We ran r2SCAN+U+rVV10 on monoclinic RbMnTiCl6 [No. 15] and found that its mean Bader charge on rubidium atoms is 0.89 e, its mean Bader charge on manganese atoms is 1.46 e, its mean Bader charge on titanium atoms is 1.94 e and its mean Bader charge on chlorine atoms is -0.72 e. When Ca2CrRuO6 [P21/c] is calculated with r2SCAN+U, the mean Bader charge on calcium atoms is 1.60 e, the mean Bader charge on chromium atoms is 1.92 e, the mean Bader charge on ruthenium atoms is 2.08 e and the mean Bader charge on oxygen atoms is -1.20 e. We ran r2SCAN on orthorhombic Ca6Si2Sb [No. 71] and found that its mean Bader charge on calcium atoms is 1.23 e, its mean Bader charge on silicon atoms is -1.97 e and its mean Bader charge on antimony atoms is -2.22 e. We ran r2SCAN on tetragonal Ca4LaGa5 [No. 123] and found that its mean Bader charge on calcium atoms is 1.30 e, its mean Bader charge on lanthanum atoms is 1.17 e and its mean Bader charge on gallium atoms is -1.28 e. When tetragonal BaAu2GaGe [No. 129] is calculated with r2SCAN, the mean Bader charge on barium atoms is 1.33 e, the mean Bader charge on gold atoms is -0.88 e, the mean Bader charge on gallium atoms is 0.39 e and the mean Bader charge on germanium atoms is 0.06 e. We ran r2SCAN+rVV10 on BaCaS2 [R-3m] and found that its mean Bader charge on barium atoms is 1.44 e, its mean Bader charge on calcium atoms is 1.54 e and its mean Bader charge on sulfur atoms is -1.49 e. We ran r2SCAN on orthorhombic Ca3AgAu3 [No. 44] and found that its mean Bader charge on calcium atoms is 1.42 e, its mean Bader charge on silver atoms is -0.60 e and its mean Bader charge on gold atoms is -1.22 e. When monoclinic Pd8BiTe2 [No. 8] is calculated with r2SCAN, the mean Bader charge on palladium atoms is -0.16 e, the mean Bader charge on bismuth atoms is 0.59 e and the mean Bader charge on tellurium atoms is 0.34 e. When orthorhombic Zr2Al5Si [No. 55] is calculated with r2SCAN, the mean Bader charge on zirconium atoms is 0.93 e, the mean Bader charge on aluminum atoms is -0.09 e and the mean Bader charge on silicon atoms is -1.42 e. When Fe3Am(BO3)4 [C2] is calculated with r2SCAN+U, the mean Bader charge on iron atoms is 2.02 e, the mean Bader charge on americium atoms is 2.20 e, the mean Bader charge on boron atoms is 2.42 e and the mean Bader charge on oxygen atoms is -1.49 e. When orthorhombic Mg4RhPd2 [No. 65] is calculated with r2SCAN, the mean Bader charge on magnesium atoms is 1.53 e, the mean Bader charge on rhodium atoms is -2.09 e and the mean Bader charge on palladium atoms is -2.01 e. When monoclinic NiPO4 (nickel(III) phosphate) [No. 5] is calculated with r2SCAN+U, the mean Bader charge on nickel atoms is 1.52 e, the mean Bader charge on phosphorus atoms is 3.87 e and the mean Bader charge on oxygen atoms is -1.35 e. We ran r2SCAN on orthorhombic CaPd6In5 [No. 65] and found that its mean Bader charge on calcium atoms is 1.34 e, its mean Bader charge on palladium atoms is -0.68 e and its mean Bader charge on indium atoms is 0.54 e. When trigonal Li2Hf(BO3)2 [No. 147] is calculated with r2SCAN+rVV10, the mean Bader charge on lithium atoms is 0.91 e, the mean Bader charge on hafnium atoms is 2.80 e, the mean Bader charge on boron atoms is 2.41 e and the mean Bader charge on oxygen atoms is -1.57 e. When orthorhombic Ni2RuRh3 [No. 70] is calculated with r2SCAN, the mean Bader charge on nickel atoms is 0.17 e, the mean Bader charge on ruthenium atoms is 0.14 e and the mean Bader charge on rhodium atoms is -0.16 e. We ran r2SCAN+rVV10 on monoclinic Rb2MnNp2S6 [No. 12] and found that its mean Bader charge on rubidium atoms is 0.82 e, its mean Bader charge on manganese atoms is 1.29 e, its mean Bader charge on neptunium atoms is 2.05 e and its mean Bader charge on sulfur atoms is -1.17 e. We ran r2SCAN on orthorhombic LaYAu3 [No. 63] and found that its mean Bader charge on lanthanum atoms is 1.66 e, its mean Bader charge on yttrium atoms is 1.77 e and its mean Bader charge on gold atoms is -1.14 e. When monoclinic ZrTiNb [No. 12] is calculated with r2SCAN, the mean Bader charge on zirconium atoms is 0.65 e, the mean Bader charge on titanium atoms is 0.54 e and the mean Bader charge on niobium atoms is -1.18 e. We ran r2SCAN+U on Ce4Pu3O12 [P-1] and found that its mean Bader charge on cerium atoms is 2.22 e, its mean Bader charge on plutonium atoms is 2.34 e and its mean Bader charge on oxygen atoms is -1.33 e. When CaMg5Cl12 [C2/m] is calculated with r2SCAN+rVV10, the mean Bader charge on calcium atoms is 1.58 e, the mean Bader charge on magnesium atoms is 1.74 e and the mean Bader charge on chlorine atoms is -0.86 e. When tetragonal BaZnP2 [No. 139] is calculated with r2SCAN, the mean Bader charge on barium atoms is 1.33 e, the mean Bader charge on zinc atoms is 0.60 e and the mean Bader charge on phosphorus atoms is -0.96 e. We ran r2SCAN on orthorhombic Zr2CoN [No. 63] and found that its mean Bader charge on zirconium atoms is 1.62 e, its mean Bader charge on cobalt atoms is -1.27 e and its mean Bader charge on nitrogen atoms is -1.97 e. When Sc2Mo [P4/nmm] is calculated with r2SCAN, the mean Bader charge on scandium atoms is 0.71 e and the mean Bader charge on molybdenum atoms is -1.10 e. We ran r2SCAN on La3Rh2Ga9 [Immm] and found that its mean Bader charge on lanthanum atoms is 1.40 e, its mean Bader charge on rhodium atoms is -0.85 e and its mean Bader charge on gallium atoms is -0.28 e.